According to DFT-r2SCAN, an O atom (bonded to 3 In and 1 Ga; to 2 In and 2 Ga without the defect; 3.97 Å from the defect) at interstitial H (charge +1; as a hydroxyl; nearest metals In at 2.6 Å, In at 2.7 Å, Zn at 2.8 Å, Zn at 3.0 Å and In at 3.1 Å) in amorphous InGaZnO4 of low density (5.53 g/cm³) (remark: not checked against measurements; a learned potential made the glass; without the cell's charged background, about 0.2 eV higher per unit of positive charge; with the core hole its sign may differ) has an initial-state O 1s core-level binding energy shift relative to the O average in the defect-free film of 0.33 eV and an initial-state contribution to the O 1s binding energy shift, referenced to the same atom with no defect present of -0.15 eV.